Calculated properties

Calculations on the band of the bend of OH bonded to two Hf (the higher in wavenumber of 2 such; one mode per cell) at the reacting site after the step O-H* + SiMe3(NMe2) → O-SiMe3* + HNMe2 on a-HfO₂ with 6.7 surface OH sites per nm² (simulation cell of 1.2 nm²) with PBEsol (remark: not checked against measurements; one small patch, and a learned potential made the glass; the product may have lower forms) yield an infrared intensity (per cell, field normal to the surface) of 20 km/mol.
Calculations on the band of the bend of OH bonded to Ga and In (mixed with the W-F stretch of F bonded to W; the 4th highest in wavenumber of 4 such; one mode per cell) at the reacting site after the step O-H* + O-WF5* → (O)2WF4* + HF (earlier: WF6 binds at O-H and loses F as HF) on amorphous InGaZnO4 with 6.9 OH per nm² (1.2 nm² cell) with rev-vdW-DF2 (remark: not checked against measurements; one small patch, and a learned potential made the glass; the product may have lower forms) yield an infrared intensity (per cell, field normal to the surface) of 5.8 km/mol.
With PBEsol, we obtain for the band of the Al-O stretch of OH bonded to two Al (mixed with the bend of OH bonded to two Al; 2 modes per cell) at the reacting site after the step Ru(dmbd)(CO)3 → Ru(dmbd)(CO)2* + CO (dmbd = 2,3-dimethylbutadiene) on OH-terminated α-Al₂O₃(0001) with 15.3 bridging OH nm⁻² (simulation cell of 1.4 nm²) (remark: not checked against measurements; the product may have lower forms; less sure, as it couples to atoms that were held) an infrared intensity (per cell, field normal to the surface) of 42 km/mol.
With rev-vdW-DF2, we obtain for the band of the O-H stretch of OH bonded to Hf (the highest in wavenumber of 3 such; one mode per cell) at the reacting site after the step O-HfCl(OH)2* + H2O → O-Hf(OH)3* + HCl (earlier: HfCl4 binds at O-H and loses Cl as HCl, then H2O replaces the grafted group's Cl with OH, releasing HCl (twice)) on α-cristobalite SiO₂(101) slab bearing 4.9 single silanols (≡Si-OH) per square nanometer of surface (simulation cell of 1.6 nm²) (remark: not checked against measurements; the product may have lower forms) an infrared intensity (per cell, field normal to the surface) of 100 km/mol.
With rev-vdW-DF2, we obtain for the band of the antisymmetric deformation of CH3 bonded to three Ru (4 modes per cell) at the reacting site before the step AlMe2* → AlMe* + Me* (earlier: AlMe3 monomer dissociates at its bond to Me) on clean Ru(0001) surface (simulation cell of 1.0 nm²) (remark: not checked against measurements; one Me had left the Al atom beforehand, which the equation doesn't show; other bonds also changed, which the equation doesn't show) an infrared intensity (per cell, field normal to the surface) of 0.0 km/mol.
With PBEsol, we obtain for the band of the Si-O stretch of OH bonded to Hf and Si (one mode per cell) at the reacting site before the step O-H* + O-HfCl3* → (O)2HfCl2* + HCl (earlier: HfCl4 binds at O-H and loses Cl as HCl) on 2×1-reconstructed (100) face of silicon with each row consisting of identically oriented OH–Si–Si–H dimers (simulation cell of 1.2 nm²) (remark: not checked against measurements) an infrared intensity (per cell, field normal to the surface) of 31 km/mol.
Calculations on the band of the rock of CH3 bonded to N (the higher in wavenumber of 2 such; 3 modes per cell) at the reacting site after the step N-H* + Hf(NMe2)4 → N-Hf(NMe2)3* + HNMe2 on β-Si₃N₄(0001) with 6.0 NH₂/nm² and 6.0 NH/nm² (simulation cell of 1.5 nm²) with rev-vdW-DF2 (remark: not checked against measurements; the product may have lower forms) yield an infrared intensity (per cell, field normal to the surface) of 14 km/mol.
Calculations on the band of the antisymmetric deformation of CH3 bonded to N (the higher in wavenumber of 2 such; 3 modes per cell) at the reacting site after the step Si-H* + Hf(NEtMe)4 → Si-Hf(NEtMe)3* + HNEtMe on Si0.5Ge0.5(100)-(2×1), with one H on each dimer atom (1.2 nm² cell) with r2SCAN+rVV10 (remark: not checked against measurements; one random arrangement of the alloy; the product may have lower forms) yield an infrared intensity (per cell, field normal to the surface) of 7.5 km/mol.
Calculations on the band of the C-H stretch of CH3 bonded to Mo and Si (the 2nd highest in wavenumber of 3 such; one mode per cell) at the reacting site before the step F* + SiMe3* → SiMe3F (earlier: SiMe3F dissociates at its bond to F) on clean Mo(110) surface (simulation cell of 1.1 nm²) with r2SCAN+rVV10 (remark: not checked against measurements) yield an infrared intensity (per cell, field normal to the surface) of 1.1 km/mol.